Formula	Symmetry	Functional	Elastic Debye temperature [K]
copper cadmium gallium selenide CuCd2GaSe4	Pmn2_1, orthorhombic	PET-OMAD-S+D3(BJ) (machine-learned potential)	207.7
BGaInP3	Cm, monoclinic	PET-OMAD-S+D3(BJ) (machine-learned potential)	427.9
LaRh	P21/m	r²SCAN	175.9
La3B4	Immm	GGA-PBEsol	255.7
Ba2Pb4HfO8	I4/mmm	SevenNet-0 (machine-learned potential)	255.0
B2 Mo0.5W0.5	Pm-3m, cubic	DFT-LDA	412.0
Ti2NbSn	Ama2	GGA-PBEsol	281.7
Mg2Hg2SeTe3	Pm	PET-MAD-S 1.6 (machine-learned potential)	154.9
CaNi2In2	P-1	r²SCAN	251.8
W-Al compound W2Al	P-3m1, trigonal	GGA-PBEsol	354.9
Pb3SnO6	R-3	GGA-PBEsol	311.9
Ca2Mg3Au2Ga	Cm	GGA-PBEsol	227.9